First-principles data

In₂B₃P₅ (space group #44), at the lattice parameters of Ga₂B₃P₅ by r²SCAN => density of states within about 0.2 eV of the Fermi energy 0.049 states/eV per atom
CuGeP₂ (space group #122) by PET-MAD-S 1.6 (machine-learned potential) => V/N 18.6 Å^3/atom
Na3HCl2 (space group P-3m1) by r²SCAN => lowest optical-branch frequency at the BZ center (negative for an imaginary mode) 85.09 cm^-1, orientationally averaged electronic relative permittivity εr,∞ 2.547, direction-averaged n(0) 1.596, optical birefringence (extraordinary minus ordinary) -0.018
Mn₂Fe₂PdPt (space group #10) by HSE (remark: not the ground state; without LO-TO splitting) => maximum zone-center phonon frequency (no LO-TO splitting) 263 cm^-1
HgScOSe (space group C2/m) by r²SCAN => lowest optical-branch frequency at the BZ center (negative for an imaginary mode) 15.68 cm^-1, orientationally averaged electronic relative permittivity εr,∞ 8.328, direction-averaged n(0) 2.886
ordered Sc₀.₅Al₀.₅N (space group #160), uniaxial strain ∥ [0001]: +3% by GGA-PBEsol => lowest optical-branch frequency at the BZ center (negative for an imaginary mode) 156.5 cm^-1, mean κ_lat (T = 300 K) 74.21 W/(m K), basal-plane (⊥ c) lattice thermal conductivity at room temperature 88.78 W/(m K), c-axis κ_lat at room temperature 45.07 W/(m K), κl,avg (300 K, no isotope scattering) 74.26 W/(m K)
chalcopyrite CuBSe₂ (space group #122), uniaxial strain ∥ [001]: -1.5% by GGA-PBEsol => lowest optical-branch frequency at the BZ center (negative for an imaginary mode) 71.03 cm^-1, mean κ_lat (T = 300 K) 7.821 W/(m K), basal-plane (⊥ c) lattice thermal conductivity at room temperature 7.657 W/(m K), c-axis κ_lat at room temperature 8.148 W/(m K), κl,avg (300 K, no isotope scattering) 8.151 W/(m K)
ordered Sc₀.₂₅In₀.₂₅Al₀.₅N (space group #12), (100)-plane biaxial strain: +1.6% by GGA-PBEsol => V/N 10.3 Å^3/atom
HfMo3Ga2C2 (space group P3m1) by GGA-PBEsol => V/N 13.6 Å^3/atom
BaCaGa4O8 (space group Imm2), at 5 GPa by GGA-PBEsol (remark: without LO-TO splitting) => maximum zone-center phonon frequency (no LO-TO splitting) 776 cm^-1
InAlGaP2Sb (space group Cm) by GGA-PBEsol => polycrystalline longitudinal sound velocity 4.898 km/s, polycrystalline shear wave velocity 2.708 km/s, Debye temperature ΘD from the average sound velocity 308.7 K
Ti5VAl2C4 (space group P-3m1) by GGA-PBEsol => C33 311.4 GPa, C44 134.8 GPa, νH 0.185, polycrystalline longitudinal sound velocity 8.918 km/s, polycrystalline shear wave velocity 5.544 km/s, Debye temperature ΘD from the average sound velocity 791.5 K
ordered LiGe₂Sb₂.₅As₀.₅ (space group #8) by HSEsol+SOC => V/N 27.2 Å^3/atom
ordered AgInSe₀.₅S₁.₅ (space group #6) by r²SCAN => density of states within about 0.4 eV of the Fermi energy 0.053 states/eV per atom, maximum phonon frequency at Γ (simulation cell) 354.6 cm^-1, energy relative to the composition-weighted average of AgInS₂ and AgInSe₂ in their Pmn21 forms -1.375 meV atom⁻¹
Ca₂Os₂Ge₂C (space group #12), under +1.2% shear between [010] and [001] by r2SCAN+SOC => density of states within about 0.2 eV of the Fermi energy 0.332 states/eV per atom
AlSc2In (space group Pmmm) by r²SCAN => density 4.631 g/cm3, mean NN distance 3.043 Å, length of lattice vector a 3.147 Å, cell parameter along the b axis 4.214 Å, c 6.266 Å, mean distance between the aluminum site and the 12 closest atoms 3.069 Å